r2SCAN run on CsNa2BN2 [I4/mmm, #139] finished: splitting of the top two valence bands = 0.00 eV
r2SCAN+rVV10 run on CsRbZn2Sb2 [P-3m1] finished: splitting of the top two valence bands = 0.00 eV